Calculations on the (11-20) surface plane of rhombohedral Ge2SiC (R3m, rhombohedral) (5.3 Å thin film) with LDA yield a mean nearest-neighbour distance of 1.999 Å, a distance between the top and bottom atomic planes of the slab of 4.533 Å and a closest atom–atom distance of 1.519 Å. With PBE+D3(BJ), we obtain for a nanosheet of 1T-PtSe2 (P-3m1, trigonal) (2-layer slab) a mean nearest-neighbour distance of 2.518 Å, an out-of-plane distance between the outermost atoms of 7.601 Å and a mean spacing of neighbouring layers of 4.978 Å. With PBE, we obtain for the (11-20) surface of CaCN2 (R-3m) (5.6 Å film) a mean nearest-neighbour distance of 1.515 Å, a distance between the top and bottom atomic planes of the slab of 3.585 Å and a closest atom–atom distance of 1.232 Å. Calculations on a nanosheet of 4H-SnS2 (4-layer slab) with PBE+D3(BJ) yield a mean nearest-neighbour distance of 2.582 Å, an out-of-plane distance between the outermost atoms of 20.50 Å and a mean spacing of neighbouring layers of 5.844 Å. Calculations on the (100) surface plane of monoclinic VMoPt4 (C2/m, monoclinic) (12.6 Å thin film) with PBE yield a mean nearest-neighbour distance of 2.703 Å, a distance between the top and bottom atomic planes of the slab of 11.00 Å and a closest atom–atom distance of 2.675 Å. Calculations on the (11-20) surface of NaCu4Sb2 (R-3m) (6.4 Å film) with PBE yield a mean nearest-neighbour distance of 2.587 Å, a distance between the top and bottom atomic planes of the slab of 5.128 Å and a closest atom–atom distance of 2.423 Å. Calculations on a nanosheet of ordered Mo0.75W0.25S2 with PBEsol yield a mean nearest-neighbour distance of 2.392 Å, an out-of-plane distance between the outermost atoms of 3.123 Å, a cell parameter a of 6.284 Å, an average distance from Mo to its 6 nearest neighbors of 2.393 Å and an average distance from W to its 6 nearest neighbors of 2.394 Å. With PBEsol, we obtain for the (100) surface plane of orthorhombic RbHg2 (Imma, orthorhombic) (8.0 Å thin film) a mean nearest-neighbour distance of 3.236 Å, a distance between the top and bottom atomic planes of the slab of 5.416 Å and a closest atom–atom distance of 3.030 Å. With LDA, we obtain for the (10-10) surface plane of hexagonal TaGeC2 (P63mc, hexagonal) (14.1 Å thin film) a mean nearest-neighbour distance of 1.974 Å, a distance between the top and bottom atomic planes of the slab of 12.85 Å and a closest atom–atom distance of 1.891 Å. Calculations on the (11-20) surface plane of rhombohedral BaPtZnGa (R3m, rhombohedral) (8.8 Å thin film) with PBEsol yield a mean nearest-neighbour distance of 2.684 Å, a distance between the top and bottom atomic planes of the slab of 7.362 Å and a closest atom–atom distance of 2.477 Å. With PBEsol, we obtain for the (100) surface plane of orthorhombic Ga3PBi2 (Imm2, orthorhombic) (4.2 Å thin film) a mean nearest-neighbour distance of 2.444 Å, a distance between the top and bottom atomic planes of the slab of 3.001 Å and a closest atom–atom distance of 2.303 Å. Calculations on the (010) surface plane of monoclinic ordered Hf0.5Zr0.5O2 (P21/m, monoclinic) (7.2 Å thin film) with PBE yield a mean nearest-neighbour distance of 2.023 Å, a distance between the top and bottom atomic planes of the slab of 5.701 Å and a closest atom–atom distance of 2.005 Å.